Calculated properties

Formula & Symmetry & Case & Method & Remark & Result \\
\hline
4H-SiC & P63mc & Be on Si's site next to Cl on C's site, on the hexagonal site of C and the quasi-cubic site of Si, net spin 0 μB at charge +1 and 1 μB at charge 0, in a metastable form at charge +1 & DD-r2SCAN & - & total mass-weighted distortion ΔQ (+1/0) 1.52 amu^½ Å; maximum atomic displacement between charge states +1 and 0 0.26 angstrom \\
reaction Ir(MeCp)(cod)* → Ir(cyclo[CCH2CH2CHCHCH2CH2CH])(MeCp)* + H* on Ir(111) precovered with 5.0 O per nm² & - & 1.61 nm² cell, cod: 1,5-cyclooctadiene & r2SCAN+rVV10//rev-vdW-DF2 & the same calculation in rev-vdW-DF2 missed its lab check on clean surfaces' barriers; any barrier to entering the layer is left out & TS energy vs. gas-phase reactant -1.04 eV \\
gas-phase reaction ZnMePh → ZnMe + Ph & - & - & a collision-limit estimate on ωB97M-V//PBE0-D3(BJ) & not checked against measurements & log10(k∞,max/s⁻¹) at 200 °C -20.1; log10(k∞,max/s⁻¹) at 300 °C -13.4; log10(k∞,max/s⁻¹) at 400 °C -8.7 \\
(100) surface of Si$_{0.5}$Ge$_{0.5}$ in the 2×1 reconstruction with one H at each end of every dimer & - & etch step (*Ge)(*Si)(*SiH)GeF + HF(g) → (*Ge)(*SiH)GeF2 + *SiH (HF breaking the Ge-Si back bond), reacting Ge with initial Ge–F 1.77 Å, Ge–Si 2.40 and 2.46 Å and Ge–Ge 2.44 Å, 2.40 Å bond cleaved, 1.22 nm² supercell & HSE06-D3(BJ)//r2SCAN+rVV10 & its k-points omit Γ, so the gap may be too wide; one random arrangement of the alloy & computed E$_g$ of the thin slab before reaction, surface states included 2.03 eV; vacuum-referenced highest occupied eigenvalue of the slab prior to the step -5.60 eV; E$_{LUMO}$ − E$_{vac}$ of the slab before reaction -3.56 eV; computed band gap of the thin slab at the transition state, including surface states 1.93 eV; computed HOMO–LUMO gap of the thin slab with the reaction products adsorbed, including surface states 2.16 eV \\
amorphous In-Ga-Zn oxide (In:Ga:Zn = 2:3:1) & - & O atom (bonded to 2 Ga and 1 Zn; 3.37 Å from the defect) at interstitial H (charge -1; as a hydroxyl; nearest metals Ga at 2.3 Å, Zn at 2.5 Å, Zn at 2.8 Å, Ga at 2.9 Å and In at 2.9 Å) & HSE06 on r2SCAN geometries & such values missed their lab check; a learned potential made the glass; it may ionize in a larger cell; metals trap two of the electrons, and in HSE06 such forms are almost never as stable as charge +1 & ¹⁷O quadrupole coupling constant (C_Q) 6.11 MHz \\
tantalum diffusion along the Σ=5 (001) twist boundary of face-centred cubic Rh & - & - & PBEsol & the same calculation in r2SCAN missed its lab check; may depend on the cell's width & activation energy in the easiest direction minus the bulk value -1.99 eV; activation enthalpy of s·δ·D$_{gb}$ relative to volume diffusion, lowest-energy direction -2.19 eV \\
low-density amorphous InGaZnO$_4$ (4.75 g/cm³) with one O atom replaced by Cl & - & parent site O, CN = 3: Zn (2.06 Å), In (2.07 Å), In (2.09 Å) & HSE06 (relaxed in HSE06) & a learned potential made the glass; not checked against measurements; one site in one model; one of its charges may have a lower form; the ion has left its site, so it's more like an interstitial near a neutral vacancy; includes a lasting rearrangement of the glass & (+/-) level's depth below the conduction band minimum 0.09 eV \\
dissociation of adsorbed CH$_3$CH$_2$I into adsorbed CH$_2$CH$_2$I and H on CH$_2$CHCH$_2$-precovered Ru(0001) (2.9 CH$_2$CHCH$_2$ per nm²) & - & slab cell with a surface area of 1.02 nm² & r2SCAN+rVV10//rev-vdW-DF2 & the same calculation in rev-vdW-DF2 missed its lab check on clean surfaces' barriers & E$_a$ from the adsorbed reactant 0.90 eV \\
lithium interstitial in amorphous Ta$_{39}$Al$_{14}$N$_{47}$ & - & relaxed from the largest voids, site-averaged & r2SCAN & this method missed its lab check; a learned potential made the glass; other atoms move most in some hops; single hops understate the barrier to diffusion & single-hop diffusion barrier, easiest hop 1.31 eV; saddle-point energy of the lowest-barrier hop relative to bulk Li 1.01 eV \\
amorphous SiO$_2$ with 4.1×10¹⁴ OH/cm² & - & reaction O-H* + O-Mn(iPr-amd)* → (O)2Mn* + HiPr-amd (later ligand exchange; following O-H* + Mn(iPr-amd)2 → O-Mn(iPr-amd)* + HiPr-amd; the grafted Mn is bonded to one O and one OH of the surface; iPr-amd = N,N'-diisopropylacetamidinato), in-plane supercell area 1.45 nm² & rev-vdW-DF2//r2SCAN+rVV10 & r2SCAN+rVV10 missed its lab check on barriers; a second program differs on some of this step's energies; one patch of a glass that a learned potential made & activation energy E$_a$ 0.11 eV; E$_a$,rev (from adsorbed products) 0.52 eV; maximum uphill energy along the full pathway through desorption, from any state to any later one 1.67 eV \\
InF3(01-12) & - & reaction In* + NMe3(g) → In(NMe3)* at a top In atom (originally bonded to 6 F), 1.17 nm² cell & RPBE//r2SCAN+rVV10 & not checked against measurements; a state may be metastable & reaction energy of the ligand's uptake -0.25 eV \\
Ge(111):F with one F per top Ge & - & etch step (*Ge)GeF3 + Cl2(g) → *GeCl + GeClF3(g) (Cl2 breaking the last Ge-Ge back bond; once the site has reacted with 2 F2), 1.25 nm² slab cell & r2SCAN+rVV10 & an adsorbed atom starts beneath the surface & zero-point energy correction to the reaction energy, from separated reactants to separated products 0.02 eV \\
rhombohedral perovskite LaAlO$_3$ & - & point defect W$_\text{Al}$ & HSE06 & - & nearest-neighbour distance d$_{NN}$ of W (neighbour: O), charge 0 2.04 angstrom; magnitude of the W displacement from its lattice site for defect charge 0 0.00 angstrom; nearest-neighbour distance d$_{NN}$ of W (neighbour: O), charge -1 2.08 angstrom; magnitude of the W displacement from its lattice site for defect charge -1 0.00 angstrom \\
gaseous RuH2F2 & - & name: difluorodihydridoruthenium & G0W0@ωB97X-D3(BJ)//ωB97X-D3(BJ) & not checked against measurements & E$_B$ of occupied level 1 (numbered from the HOMO, degenerate levels grouped) 10.8 eV; E$_B$ of occupied level 2 (numbered from the HOMO, degenerate levels grouped) 11.2 eV; E$_B$ of occupied level 3 (numbered from the HOMO, degenerate levels grouped) 11.8 eV; E$_B$ of occupied level 4 (numbered from the HOMO, degenerate levels grouped) 13.4 eV; E$_B$ of occupied level 5 (numbered from the HOMO, degenerate levels grouped) 14.0 eV; E$_B$ of occupied level 6 (numbered from the HOMO, degenerate levels grouped) 14.1 eV \\
molybdenum interstitial in amorphous TiN & - & relaxed from the largest voids, site-averaged & PBEsol on r2SCAN geometries & the same calculation in r2SCAN missed its lab check; a learned potential made the glass; the glass settled further at some sites; an estimate, as the glass settled further at some sites; single hops understate the barrier to diffusion & saddle-point energy of the lowest-barrier hop relative to bulk Mo 2.69 eV \\
exchange reaction NbBr$_5$(g) + SiCl$_4$(g) → NbBr$_4$Cl(g) + SiBrCl$_3$(g) & - & - & ωB97X-D3(BJ) & - & Δ‡S at 298 K and 1 bar (singlet PES, referenced to separated reactants) -177.1 J/(mol K); ZPE contribution to ΔH‡ relative to the separated reactants on the singlet surface 1.6 kJ/mol \\
bixbyite In$_2$O$_3$ & - & Zn$_\text{In}$-F$_\text{i}$ pair, charge -1, spin 1/2, on the In site with 6 O at a mean 2.18 Å, about C1 symmetry, nucleus: O with 1 Zn at 2.01 Å and 2 In at 2.20 to 2.27 Å, with the most spin & HSE06 & - & p-projected spin magnetization within the atom's PAW sphere 0.708 electrons \\
amorphous In-Ga-Zn oxide (In:Ga:Zn = 4:1:1) & - & O atom (bonded to 5 In; 3.30 Å from the defect) at interstitial H (charge +1; as a hydroxyl; nearest metals Ga at 2.6 Å, In at 2.6 Å, In at 2.8 Å, In at 3.0 Å and In at 3.3 Å) & r2SCAN & such values missed their lab check; a learned potential made the glass; the structure isn't a minimum in HSE06; includes a lasting rearrangement of the glass & ¹⁷O quadrupole coupling constant (C_Q) 1.59 MHz; quadrupole asymmetry parameter η 0.70 \\
all-amorphous ZrO$_2$-on-SiO$_2$ stack & - & O atom (bonded to 2 Si at 1.62 to 1.63 Å and 1 Zr at 2.73 Å; 3.8 Å from the defect's centre; 0.7 Å into the amorphous SiO2 from the interface) at interstitial H (charge -1; 0.4 Å into the amorphous SiO2 from the interface) in a stack & HSE06 ΔSCF & atoms' shifts narrowly missed their lab check; one small model of the interface; includes a wider rearrangement of the stack & O 1s BE shift vs. the same atom without the defect -0.74 eV \\
amorphous In-Ga oxide (In:Ga = 3:1) & - & In atom (bonded to 6 O and 1 H; to 6 O without the defect; 1.93 Å from the defect) at interstitial H (charge -1; as H on metal; nearest metals In at 1.8 Å, In at 1.9 Å, In at 2.9 Å, In at 3.2 Å and In at 3.3 Å) & r2SCAN & not checked against measurements; a learned potential made the glass; usually not the lowest form at this charge; without the cell's charged background, about 0.2 eV higher per unit of positive charge; with the core hole its sign may differ & In 1s binding energy shift without final-state effects, relative to the In average in the defect-free film -0.30 eV; initial-state In 1s core-level binding energy shift relative to the same atom in the defect-free structure -0.01 eV \\
clean GaAs (110) facet & - & reaction PH3(g) → PH2* + H* (dissociative adsorption; PH2 goes to the In atom and H to the As atom) at two bonded surface atoms (bare In and bare As), in-plane supercell area 1.35 nm² & r2SCAN+rVV10 & this method missed its lab check on barriers; the adsorbed state is at another site & E$_a$ (relative to the adsorbed state) 1.53 eV \\
the reaction Al(CH3CH(CH2)CH3)2(CH2CHCH2)* → Al(CH3CH(CH2)CH3)2* + CH2CHCH2* on Al-terminated NiAl(100) & - & - & optB88-vdW//rev-vdW-DF2 & this method puts whole depositions too far uphill & reaction energy with each species adsorbed separately -0.51 eV \\
single Sc atom on S-deficient freestanding monolayer 1T-HfS$_2$, with a closest pair of S atoms removed from the top and bottom surfaces & - & adsorption geometry, 46-atom sheet under periodic boundary conditions & r2SCAN+rVV10 & - & ε$_{HOMO}$ relative to E$_{vac}$ on the atom's side -4.38 eV; LUMO energy referenced to vacuum at the atom-bearing face -4.18 eV \\
Si & - & Au$_\text{Si}$-Sn$_\text{Si}$ pair, total spin moment of 1 μB in the 0 charge state and 0 μB in the -1 charge state & r2SCAN + one-dimensional multiphonon theory with HSE06 coupling & the carrier changes its orbital on the way; from an extrapolated curve; other routes probably dominate; such values missed their lab check badly, and real capture can be far faster & hole capture cross section by direct multiphonon emission at room temperature for the defect in charge state -1 3.2e-20 cm² \\